Computed values

When tetragonal manganese thiogallate (MnGa2S4) [I-4, no. 82] (temperature: 300) is calculated with HSE06 (remark: without scattering by spins), the HSE06 BTE lattice thermal conductivity κ_L in the best-conducting direction at 300 K is 14.79 W/(m·K), the average lattice thermal conductivity without isotope scattering at 300 K from the Boltzmann transport equation using HSE06 is 11.94 W/(m·K), the BTE-calculated a-axis lattice thermal conductivity κ_L at T = 300 K at the HSE06 level is 10.31 W/(m·K), the HSE06-BTE κ_l ∥ b at 300 K is 10.31 W/(m·K) and the phonon thermal conductivity along c at 300 K from Boltzmann transport calculations with the HSE06 hybrid functional is 14.79 W/(m·K).
We ran HSE06 on cubic beryllium oxide (BeO) [F-43m, no. 216] and found that its HSE06 BTE lattice thermal conductivity κ_L in the best-conducting direction at 300 K is 468.40 W/(m·K).
We ran HSE06 on rhombohedral IrMg3O6 [R-3, no. 148] (temperature: 300) (remark: without scattering by spins) and found that its HSE06 BTE lattice thermal conductivity κ_L in the best-conducting direction at 300 K is 4.38 W/(m·K), its average lattice thermal conductivity without isotope scattering at 300 K from the Boltzmann transport equation using HSE06 is 4.32 W/(m·K), its BTE-calculated a-axis lattice thermal conductivity κ_L at T = 300 K at the HSE06 level is 4.38 W/(m·K), its HSE06-BTE κ_l ∥ b at 300 K is 4.38 W/(m·K) and its phonon thermal conductivity along c at 300 K from Boltzmann transport calculations with the HSE06 hybrid functional is 4.16 W/(m·K).
When cadmium germanium phosphide chalcopyrite is calculated with HSE06, the HSE06 BTE lattice thermal conductivity κ_L in the best-conducting direction at 300 K is 15.59 W/(m·K).
We ran HSE06 on wurtzite aluminum nitride [P6_3mc, no. 186] and found that its HSE06 BTE lattice thermal conductivity κ_L in the best-conducting direction at 300 K is 343.39 W/(m·K).
We ran HSE06 on antiperovskite BiCa3N [Pm-3m, no. 221] and found that its HSE06 BTE lattice thermal conductivity κ_L in the best-conducting direction at 300 K is 5.24 W/(m·K) and its κ_L/κ_L,bulk for a grain size of 50 nm (HSE06, 300 K) is 64.9 %.
When rhombohedral NiO6SeZn2 [R3, no. 146] (temperature: 300, grain: 20) is calculated with HSE06 (remark: without scattering by spins), the HSE06 BTE lattice thermal conductivity κ_L in the best-conducting direction at 300 K is 5.66 W/(m·K), the average lattice thermal conductivity without isotope scattering at 300 K from the Boltzmann transport equation using HSE06 is 5.32 W/(m·K), the BTE-calculated a-axis lattice thermal conductivity κ_L at T = 300 K at the HSE06 level is 5.66 W/(m·K), the HSE06-BTE κ_l ∥ b at 300 K is 5.66 W/(m·K) and the phonon thermal conductivity along c at 300 K from Boltzmann transport calculations with the HSE06 hybrid functional is 4.44 W/(m·K).
When tetragonal BeHgS2 [I-42d, no. 122] is calculated with HSE06, the HSE06 BTE lattice thermal conductivity κ_L in the best-conducting direction at 300 K is 2.79 W/(m·K).
We ran HSE06 on tetragonal AgHg2InSe4 [I-42m, no. 121] (temperature: 300) (remark: k-mesh untested) and found that its HSE06 BTE lattice thermal conductivity κ_L in the best-conducting direction at 300 K is 0.87 W/(m·K), its average lattice thermal conductivity without isotope scattering at 300 K from the Boltzmann transport equation using HSE06 is 0.85 W/(m·K), its BTE-calculated a-axis lattice thermal conductivity κ_L at T = 300 K at the HSE06 level is 0.87 W/(m·K), its HSE06-BTE κ_l ∥ b at 300 K is 0.87 W/(m·K) and its phonon thermal conductivity along c at 300 K from Boltzmann transport calculations with the HSE06 hybrid functional is 0.80 W/(m·K).
We ran HSE06 on double perovskite tricalcium tungstate and found that its HSE06 BTE lattice thermal conductivity κ_L in the best-conducting direction at 300 K is 2.44 W/(m·K).
We ran HSE06 on orthorhombic CdGeLi2O4 [Pmn2_1, no. 31] and found that its HSE06 BTE lattice thermal conductivity κ_L in the best-conducting direction at 300 K is 8.91 W/(m·K) and its increase in lattice thermal conductivity on isotopic purification at 300 K (HSE06) is 2.36 %.
We ran HSE06 on orthorhombic praseodymium indate (PrInO3) [Pnma, no. 62] and found that its HSE06 BTE lattice thermal conductivity κ_L in the best-conducting direction at 300 K is 3.56 W/(m·K).
When AgCuHgGeSe4 [I-4] (temperature: 300) is calculated with HSE06, the HSE06 BTE lattice thermal conductivity κ_L in the best-conducting direction at 300 K is 0.81 W/(m·K), the average lattice thermal conductivity without isotope scattering at 300 K from the Boltzmann transport equation using HSE06 is 0.81 W/(m·K), the proportion of heat-carrying phonon scattering due to 4-phonon interactions at 300 K (Peierls-Boltzmann equation, HSE06 hybrid functional) is 30.0 %, the mean free path above which phonons carry half of the heat at 300 K (Boltzmann transport, HSE06) is 54.8 nm, the BTE-calculated a-axis lattice thermal conductivity κ_L at T = 300 K at the HSE06 level is 0.80 W/(m·K) and the HSE06-BTE κ_l ∥ b at 300 K is 0.80 W/(m·K).
When BeSiAsP [Cc] (temperature: 300) is calculated with HSE06, the HSE06 BTE lattice thermal conductivity κ_L in the best-conducting direction at 300 K is 88.52 W/(m·K), the average lattice thermal conductivity without isotope scattering at 300 K from the Boltzmann transport equation using HSE06 is 84.96 W/(m·K), the proportion of heat-carrying phonon scattering due to 4-phonon interactions at 300 K (Peierls-Boltzmann equation, HSE06 hybrid functional) is 5.0 %, the mean free path above which phonons carry half of the heat at 300 K (Boltzmann transport, HSE06) is 617.4 nm, the BTE-calculated a-axis lattice thermal conductivity κ_L at T = 300 K at the HSE06 level is 82.69 W/(m·K) and the HSE06-BTE κ_l ∥ b at 300 K is 82.78 W/(m·K).
When BaZrN2 [P4/nmm] is calculated with HSE06, the HSE06 BTE lattice thermal conductivity κ_L in the best-conducting direction at 300 K is 5.67 W/(m·K).
We ran HSE06 on orthorhombic perovskite GaO3Tb and found that its HSE06 BTE lattice thermal conductivity κ_L in the best-conducting direction at 300 K is 7.01 W/(m·K).
When rhombohedral molybdenum(III) oxide (Mo2O3) [R-3c, no. 167] (temperature: 300) is calculated with HSE06 (remark: without scattering by spins, k-mesh untested), the HSE06 BTE lattice thermal conductivity κ_L in the best-conducting direction at 300 K is 16.09 W/(m·K), the average lattice thermal conductivity without isotope scattering at 300 K from the Boltzmann transport equation using HSE06 is 8.60 W/(m·K), the BTE-calculated a-axis lattice thermal conductivity κ_L at T = 300 K at the HSE06 level is 4.58 W/(m·K), the HSE06-BTE κ_l ∥ b at 300 K is 4.58 W/(m·K) and the phonon thermal conductivity along c at 300 K from Boltzmann transport calculations with the HSE06 hybrid functional is 16.09 W/(m·K).
When tetragonal ordered Mg0.2Hg0.8Te [I-4, no. 82] (temperature: 300) is calculated with HSE06, the HSE06 BTE lattice thermal conductivity κ_L in the best-conducting direction at 300 K is 0.99 W/(m·K), the average lattice thermal conductivity without isotope scattering at 300 K from the Boltzmann transport equation using HSE06 is 0.96 W/(m·K), the proportion of heat-carrying phonon scattering due to 4-phonon interactions at 300 K (Peierls-Boltzmann equation, HSE06 hybrid functional) is 31.1 %, the mean free path above which phonons carry half of the heat at 300 K (Boltzmann transport, HSE06) is 157.1 nm, the BTE-calculated a-axis lattice thermal conductivity κ_L at T = 300 K at the HSE06 level is 0.99 W/(m·K) and the HSE06-BTE κ_l ∥ b at 300 K is 0.99 W/(m·K).
When trigonal O6PdSrTe [P312, no. 149] is calculated with HSE06, the HSE06 BTE lattice thermal conductivity κ_L in the best-conducting direction at 300 K is 14.45 W/(m·K).
We ran HSE06 on MgSb2O6 [P42/mnm] (temperature: 300) and found that its HSE06 BTE lattice thermal conductivity κ_L in the best-conducting direction at 300 K is 32.16 W/(m·K), its average lattice thermal conductivity without isotope scattering at 300 K from the Boltzmann transport equation using HSE06 is 29.18 W/(m·K), its proportion of heat-carrying phonon scattering due to 4-phonon interactions at 300 K (Peierls-Boltzmann equation, HSE06 hybrid functional) is 2.4 %, its mean free path above which phonons carry half of the heat at 300 K (Boltzmann transport, HSE06) is 105.1 nm, its BTE-calculated a-axis lattice thermal conductivity κ_L at T = 300 K at the HSE06 level is 26.98 W/(m·K) and its HSE06-BTE κ_l ∥ b at 300 K is 26.98 W/(m·K).
We ran HSE06 on CaPtO3 [Cmcm] and found that its HSE06 BTE lattice thermal conductivity κ_L in the best-conducting direction at 300 K is 47.26 W/(m·K) and its increase in lattice thermal conductivity on isotopic purification at 300 K (HSE06) is 1.48 %.
We ran HSE06 on tetragonal HfMgN2 [I4_1/amd, no. 141] and found that its HSE06 BTE lattice thermal conductivity κ_L in the best-conducting direction at 300 K is 16.06 W/(m·K) and its increase in lattice thermal conductivity on isotopic purification at 300 K (HSE06) is 1.8 %.
We ran HSE06 on orthorhombic Ni2O5Sr3 [Immm, no. 71] and found that its HSE06 BTE lattice thermal conductivity κ_L in the best-conducting direction at 300 K is 9.89 W/(m·K).
We ran HSE06 on AlV3O9 [C2/c] and found that its HSE06 BTE lattice thermal conductivity κ_L in the best-conducting direction at 300 K is 1.99 W/(m·K).
When orthorhombic zinc silicon nitride [Pna2_1, no. 33] is calculated with HSE06, the HSE06 BTE lattice thermal conductivity κ_L in the best-conducting direction at 300 K is 60.38 W/(m·K).
When orthorhombic AuPb4Rb3 [Pmmn, no. 59] is calculated with HSE06, the HSE06 BTE lattice thermal conductivity κ_L in the best-conducting direction at 300 K is 0.58 W/(m·K).
When rhombohedral ordered Mg0.8Hg0.2Se [R3m, no. 160] is calculated with HSE06, the HSE06 BTE lattice thermal conductivity κ_L in the best-conducting direction at 300 K is 6.50 W/(m·K) and the increase in lattice thermal conductivity on isotopic purification at 300 K (HSE06) is 5.0 %.
When rhombohedral yttrium indium oxide (YInO3) [R-3, no. 148] is calculated with HSE06, the HSE06 BTE lattice thermal conductivity κ_L in the best-conducting direction at 300 K is 11.07 W/(m·K).
We ran HSE06 on monoclinic Al2S2Se2Zn [C2, no. 5] and found that its HSE06 BTE lattice thermal conductivity κ_L in the best-conducting direction at 300 K is 12.20 W/(m·K).
We ran HSE06 on orthorhombic Ho2O2Pb [Cmcm, no. 63] (temperature: 300) (remark: without scattering by electrons; metallic, and in good metals electrons carry most of the heat; the lattice part leaves out scattering by electrons, so may be too high) and found that its HSE06 BTE lattice thermal conductivity κ_L in the best-conducting direction at 300 K is 7.56 W/(m·K), its average lattice thermal conductivity without isotope scattering at 300 K from the Boltzmann transport equation using HSE06 is 5.27 W/(m·K), its BTE-calculated a-axis lattice thermal conductivity κ_L at T = 300 K at the HSE06 level is 1.43 W/(m·K), its HSE06-BTE κ_l ∥ b at 300 K is 6.76 W/(m·K) and its phonon thermal conductivity along c at 300 K from Boltzmann transport calculations with the HSE06 hybrid functional is 7.56 W/(m·K).
We ran HSE06 on orthorhombic AsGdTe [Pnma, no. 62] (temperature: 300) (remark: without scattering by spins, k-mesh untested) and found that its HSE06 BTE lattice thermal conductivity κ_L in the best-conducting direction at 300 K is 7.21 W/(m·K), its average lattice thermal conductivity without isotope scattering at 300 K from the Boltzmann transport equation using HSE06 is 5.33 W/(m·K), its BTE-calculated a-axis lattice thermal conductivity κ_L at T = 300 K at the HSE06 level is 4.77 W/(m·K), its HSE06-BTE κ_l ∥ b at 300 K is 7.21 W/(m·K) and its phonon thermal conductivity along c at 300 K from Boltzmann transport calculations with the HSE06 hybrid functional is 3.65 W/(m·K).
We ran HSE06 on CuAl3Sb2Se2 [P-4m2] and found that its HSE06 BTE lattice thermal conductivity κ_L in the best-conducting direction at 300 K is 8.65 W/(m·K).